Simulation summary

Formula & Symmetry & Case & Functional & Result \\
\hline
WAlSi & P3212 & (2-1-11) surface & DFT (r2SCAN) & specific surface energy 2.20 J m⁻² \\
Ta$_{2}$PtSe$_{7}$ & C2/m & - & r2SCAN+D4 & bulk modulus K 35 GPa \\
Na2SiO3 & Cmc21 & - & DFT (r2SCAN) & bulk modulus K 69 GPa \\
thortveitite-type Mg$_{2}$As$_{2}$O$_{7}$ & - & - & r2SCAN+U & bulk modulus K 116 GPa \\
Mn5O8 & C2/m & - & hybrid DFT (HSE06) & magnetization M 0.00 μB per atom \\
Sr$_{3}$Ag$_{4}$Si$_{4}$ & Immm & - & DFT (r2SCAN) & volume per atom 22.8 Å³ per atom \\
Ra2ZrS4 & Pnma & - & DFT (r2SCAN) & enthalpy of formation -2.10 eV/atom \\
Pr$_{2}$Ni$_{10}$H & Cmm2 & without spin polarization & DFT (r2SCAN) & volume per atom 12.9 Å³ per atom \\
ZnZr8N4 & I4/m & - & DFT-PBEsol & enthalpy of formation -1.25 eV/atom \\
NiBi3 & Pnma & (100) surface, no spin & r2SCAN+rVV10 & E$_{vac}$ − E$_{F}$ 3.74 eV \\
L10 CrPt & P4/mmm & (100) surface & DFT (r2SCAN) & specific surface energy 2.55 J m⁻² \\
ZnSc2Se4 & Fd-3m & (100) surface, atoms: as cut & r2SCAN+rVV10 & semilocal IP 4.80 eV; semilocal EA 4.33 eV \\